Calculated properties

When HfTiSe$_2$Te$_2$ (space group P3m1, no. 156) is calculated with r²SCAN+D3(BJ), the unit cell dimension a is 3.759 angstrom, the lattice constant c is 12.87 angstrom, the D$_{calc}$ is 6.747 g/cm³, the nearest-neighbor distance averaged over all atoms is 2.676 angstrom and the average distance d$_{avg}$ from Te to the 3 nearest atoms is 2.833 angstrom.